* Sc$_{5}$Se$_{5}$S$_{2}$ (C2/m): r2SCAN+rVV10 net magnetic moment μ 0.0 μ_B/atom
* CaLaNi2Si2 (P-3m1): r2SCAN heat of formation -0.6 eV per atom